Computed values

Within PET-OMAD-S (machine-learned potential), GePt3S4 [Pmmm] is found to have an E_f of -0.3 eV per atom.

orthorhombic Sc2RuFeO6 [Pmm2] was studied in AM05 (remark: doubtful: it includes the strain energy of another functional's geometry), where its E_f equals -1.9 eV per atom.

Within WC, tetragonal V2S5 [I4/mmm] is found to have an E_f of -0.4 eV per atom.

Within PBE+D3(BJ), LiYNCl [R3m] is found to have an E_f of -1.7 eV per atom.